Simulation summary

Task: estimate the r2SCAN ΔSCF result for the amorphous oxide of Ga and Zn in the atomic ratio 2:1 (defect-free, quenched sample 4) (remark: such values missed their lab check; a learned potential made the glass).
Answer: shift in mean XPS binding energy difference (O 1s − Ga 2p), referenced to crystalline β-phase Ga₂O₃ -0.06 eV and mean O 1s − Zn 2p core-level binding energy difference minus that of crystalline ZnO -0.13 eV